- LaYTa2O8 (P2), -2.4% biaxial strain in the (001) plane: PBEsol εs 16.2